Calculated properties

| Compound | Symmetry | Case | Functional | Remark | Isotropic ⁷³Ge hyperfine coupling a [MHz] | Axial ⁷³Ge hyperfine coupling b (A∥ = a + 2b) [MHz] |
|---|---|---|---|---|---|---|
| zinc-blende GeSi | F4̄3m, cubic | v_Si-B_Ge pair, an ordered alloy, charge -1, spin 1, about C3v symmetry, nucleus: Ge with 3 Si at 2.42 Å, with the most spin, mean of 3 alike | DD-PBE0 on HSE06 geometries | the ground state is unsure; the isotropic part lacks core polarization | -98.8 | -6.04 |